formula & space group & case & theory & result \\
\hline
Cr & - & (111) film, about 11 Å thick, with Mn for the outermost Cr & GGA-PBEsol & density of states within about 0.2 eV of the Fermi energy 0.827 states/eV per atom \\
ordered Ca$_3$Si$_{0.25}$Ge$_{0.75}$O & Pmm2 & - & PBE+D3(BJ) & mixing energy relative to Ca$_3$SiO and Ca$_3$GeO in the Imma structure 0.128 meV per atom \\
PtCoO2 & R-3m & (11-20) surface, 7.0 Å film & GGA-PBEsol & E$_{vac}$ − E$_F$ 4.61 eV \\
ordered Cd$_{0.2}$Mg$_{0.3}$Zn$_{0.5}$Te & Pm & - & PET-OMat-S (machine-learned potential) & aggregate shear-wave velocity V$_S$ 1.829 km s⁻¹; Debye temperature from elastic constants 191.2 K \\